AgBiSBr2 (Cmcm) was studied in DFT (r2SCAN), where its E$_{form}$ equals -0.57 eV/atom. Within r²SCAN+rVV10, CdC$_{6}$I$_{2}$ (R$\bar{3}$m) is found to have an E$_{form}$ of -0.23 eV/atom. Within DFT (r2SCAN), LiBeH$_{3}$ (R$\bar{3}$c) is found to have an E$_{form}$ of -0.16 eV/atom. Within DFT (r2SCAN), Na$_{4}$SrSI$_{4}$ (P4/nmm) is found to have an E$_{form}$ of -1.65 eV/atom. Li$_{2}$Hf$_{4}$O$_{9}$ (C2/m) was studied in hybrid DFT (HSE06), where its E$_{form}$ equals -3.19 eV/atom. Within DFT-PBE, LaGdFeSi$_{2}$ (C2/m) is found to have an E$_{form}$ of -0.61 eV/atom. Within r²SCAN+rVV10, HgAu2(CN)4 (C222) is found to have an E$_{form}$ of 0.52 eV/atom. Within r²SCAN+rVV10, Ta$_{11}$W$_{3}$Pd$_{2}$Se$_{2}$ (P4mm) is found to have an E$_{form}$ of -0.30 eV/atom. TlSiI$_{3}$ (Pna2$_{1}$) was studied in r²SCAN+rVV10, where its E$_{form}$ equals -0.33 eV/atom. TbOBr (P4/nmm) was studied in DFT-PBE, where its E$_{form}$ equals -2.92 eV/atom. Within DFT (r2SCAN), La$_{2}$AsO$_{2}$ (Fddd) is found to have an E$_{form}$ of -2.94 eV/atom. Within DFT (r2SCAN), Hf4Ta3N8 (R3m) (no spin) is found to have an E$_{form}$ of -1.55 eV/atom. Within r²SCAN+rVV10, K2ThF6 (potassium thorium fluoride) (P-62m) is found to have an E$_{form}$ of -3.93 eV/atom. Within DFT-PBE, Mn$_{3}$P$_{3}$N$_{8}$ (R$\bar{3}$m) is found to have an E$_{form}$ of -0.17 eV/atom. GdMg7 (Cmcm) was studied in DFT-PBE, where its E$_{form}$ equals -0.04 eV/atom. Within DFT-PBE, Cr4B11 (R3m) is found to have an E$_{form}$ of -0.32 eV/atom. CdI2-type VCl2 (P-3m1) was studied in r²SCAN+U+rVV10, where its E$_{form}$ equals -1.62 eV/atom. In the lab, it shows a formation enthalpy of -110 kcal/mol, or -1.59 eV/atom (CdI2 type, 298 K). MgHfO$_{3}$ (R3c) was studied in DFT-PBE, where its E$_{form}$ equals -3.13 eV/atom. Within HSEsol, SrZn2N2 (P-3m1) is found to have an E$_{form}$ of -0.39 eV/atom. BaMgO$_{2}$ (I$\bar{4}$2d) was studied in HSEsol, where its E$_{form}$ equals -2.62 eV/atom. BaSrOI$_{2}$ (Ima2) was studied in r²SCAN+rVV10, where its E$_{form}$ equals -2.46 eV/atom. La$_{2}$SCl$_{2}$ (P$\bar{3}$m1) was studied in DFT-PBE, where its E$_{form}$ equals -2.22 eV/atom. Gd$_{2}$OsO$_{7}$ (Cmcm) was studied in DFT (r2SCAN), where its E$_{form}$ equals -2.36 eV/atom. Within r²SCAN+rVV10, CdAu$_{2}$SiTe$_{4}$ (I222) is found to have an E$_{form}$ of -0.14 eV/atom. Ni2Mn3O8 (C2/m) was studied in r²SCAN+U, where its E$_{form}$ equals -1.67 eV/atom. Within r²SCANh, cubic Ba2BiTaO6 (Fm-3m) is found to have an E$_{form}$ of -2.75 eV/atom. PbF$_{4}$ (I4/mmm) was studied in r²SCAN+rVV10, where its E$_{form}$ equals -2.07 eV/atom. In experiments on it, the formation enthalpy is -225.1 kcal/mol, or -1.952 eV/atom (single crystal, 298 K). Within r²SCAN+rVV10, LiBa$_{2}$Sb (Fm$\bar{3}$m) is found to have an E$_{form}$ of -0.71 eV/atom. Within DFT-PBE, CrFe$_{4}$Si$_{3}$ (Im$\bar{3}$m) is found to have an E$_{form}$ of -0.39 eV/atom. Within DFT-PBE, cryolite-type Na$_{3}$CrF$_{6}$ is found to have an E$_{form}$ of -2.77 eV/atom. TlCdO2Cl (P-3m1) was studied in rev-vdW-DF2, where its E$_{form}$ equals -0.92 eV/atom. Cs3Cr2I3Br6 (R3m) was studied in DFT-PBE, where its E$_{form}$ equals -1.15 eV/atom.